At the r2SCAN+rVV10, with independent particles level, AcHg2In [Fm-3m] shows a film k at 365 nm of 3.33 and a refractive index n of the film at 365 nm of 1.65.
At the r2SCAN with the gap of HSE06, with independent particles level, orthorhombic LuNiO3 shows a film k at 365 nm of 1.39 and a refractive index n of the film at 365 nm of 1.80.
According to r2SCAN with the gap of HSE06, with independent particles, La2O7Sn2 [P2_1/c] has a film k at 365 nm of 0.00 and a refractive index n of the film at 365 nm of 2.09.
At the r2SCAN, with independent particles level, HgNd4S2 [R-3m] shows a film k at 365 nm of 1.52 and a refractive index n of the film at 365 nm of 1.81.